Calculated properties

the reaction Rh(acac)(CO)2* → Rh(CH3C(O)CHC(CH2)O)(CO)2* + H* on Rh(211) precovered with 5.6 Al per nm², 1.78 nm² cell, acac: acetylacetonate
functional: harmonic transition-state theory on r2SCAN+rVV10//rev-vdW-DF2
remark: the same calculation in rev-vdW-DF2 missed its lab check on clean surfaces' barriers; the slab's lower magnetic state isn't used; may be too fast, as any rise to the separated fragments isn't counted
log10 of the reaction probability per collision from the gas (300 °C): 0.0

gaseous GaMe3(NMe3), name: trimethyl(trimethylamine)gallium
functional: G0W0@ωB97X-D3(BJ)//ωB97X-D3(BJ)
remark: not checked against measurements
binding energy of occupied level 2 (counted from the highest, with levels of like energy grouped): 10.2 eV
binding energy of occupied level 3 (counted from the highest, with levels of like energy grouped): 12.8 eV
binding energy of occupied level 4 (counted from the highest, with levels of like energy grouped): 13.2 eV
binding energy of occupied level 5 (counted from the highest, with levels of like energy grouped): 13.8 eV
binding energy of occupied level 6 (counted from the highest, with levels of like energy grouped): 14.0 eV
binding energy of occupied level 7 (counted from the highest, with levels of like energy grouped): 14.9 eV

SiO2(101) (α-cristobalite) with 2.4 trimethylsiloxy groups and 2.4 OH per nm², reaction O-H* + InMe3 → O-InMe2* + CH4 (first ligand exchange), 1.63 nm² cell
functional: transition-state theory on rev-vdW-DF2//r2SCAN+rVV10
remark: r2SCAN+rVV10 missed its lab check on barriers
log10 of the rate constant of crossing the barrier in s⁻¹ (from the adsorbed state, 300 °C): 7.7
log10 of the rate constant of crossing the barrier in s⁻¹ (from the adsorbed state, 400 °C): 8.4

amorphous In-Ga-Zn oxide (In:Ga:Zn = 3:2:1), O atom (bonded to 2 In and 1 Ga at 1.87 to 2.20 Å), defect-free, quenched sample 7
functional: r2SCAN with semicore states
remark: such values missed their lab check; a learned potential made the glass
quadrupole coupling C_Q of ¹⁷O: 4.76 MHz

InAs (F-43m) with F on 3.12% of the As sites (5.6×10²⁰ cm⁻³), periodic array of neutral dopants, at the undoped r2SCAN+rVV10 lattice, site symmetry mm2, no spin-orbit coupling
functional: TASK on r2SCAN geometries
remark: not checked against measurements
band velocity relative to the undoped band's (corrected for the array's band folding, conduction band, at the level that one electron per dopant would reach): 0.90
spectral weight kept by the unfolded band (conduction band, at the level that one electron per dopant would reach): 75 %
share of the band on F (conduction band, at the level that one electron per dopant would reach): 0.2 %
share of the band on the replaced atom before doping (conduction band, at the level that one electron per dopant would reach): 1.2 %

amorphous In-Zn-O with In:Zn = 5:1, O atom (bonded to 3 In; 3.51 Å from the defect) at an O vacancy holding one H (charge -1; as H on metal; the missing O was bonded to 3 In; nearest metals In at 1.9 Å, In at 2.0 Å, In at 3.4 Å, In at 3.5 Å and Zn at 3.5 Å)
functional: DFT-r2SCAN
remark: not checked against measurements; a learned potential made the glass; it may ionize in a larger cell; metals trap two of the electrons, and in HSE06 such forms are almost never as stable as charge +1; without the cell's charged background, about 0.2 eV higher per unit of positive charge; with the core hole its sign may differ
initial-state O 1s binding-energy shift (relative to its element's mean in the defect-free film): -0.06 eV
initial-state O 1s binding-energy shift (relative to the same atom without the defect): -0.01 eV

tungsten hemicarbide (W2C) (space group No. 162), vacancy-mediated migration of magnesium, on W's site, paired with a vacancy of W
functional: DFT-r2SCAN
Bader charge of Mg (at the transition state): 1.66 e
magnetic moment of Mg (at the transition state): 0 μB
relaxation volume (at the transition state): -5.9 Å³
shortest Mg-C distance (at the transition state): 2.16 Å

AlN(0001) surface precovered with 3/4 ML OH and 1/4 ML H2O atop Al, with 2.0 HCl per nm² then adsorbed, 1.00 nm² cell
functional: r2SCAN+rVV10
remark: a rebuilt layer, which a real surface needn't reach; the polar slab has an unscreened field; the starting surface has a lower form
mean Bader charge before the modification (surface N bonded to 2 H of the added atoms): -2.49 e
mean Bader charge after the modification (surface N bonded to 2 H of the added atoms): -1.72 e
mean length of the intact back bonds to Al before the modification (surface N bonded to 2 H of the added atoms): 1.884 Å
mean length of the intact back bonds to Al after the modification (surface N bonded to 2 H of the added atoms): 1.918 Å